Computed values

r²SCAN molecular dynamics run on amorphous SiO2 with 2.1 OSiMe3 and 2.1 OH groups per nm², recoil ejection of OH from the surface, kick along the outward normal to the group OH as a whole, which has 1 O-Si bond to the surface and whose O lies 4.09 Å below the highest atom, 1.45 nm² cell at 0 K, one trajectory after a recoil of 8.33 eV (remark: may be off, as the trajectory didn't conserve energy well; a learned potential made the glass) finished: sum of the sphere-projected local magnetic moments on the OH at 200.13 fs = 0.58 μB, sum of the sphere-projected local magnetic moments on the OH at 288.63 fs = 0.64 μB, sum of the sphere-projected local magnetic moments on the OH at 366.63 fs = 0.65 μB, sum of the sphere-projected local magnetic moments on the OH at 428.13 fs = 0.68 μB, sum of the sphere-projected local magnetic moments on the OH at 486.63 fs = 0.69 μB, sum of the sphere-projected local magnetic moments on the OH at 557.13 fs = 0.73 μB